Simulation summary

- WVS2Se2 (P3m1, no. 156), +1% (0001) biaxial strain: PBE+D3(BJ) out-of-plane strain ε⊥ for the (0001) orientation -0.358 %
- AuAlAsI (R3m, no. 160), -0.8% (0001) biaxial strain: GGA-PBE out-of-plane strain ε⊥ for the (0001) orientation 0.541 %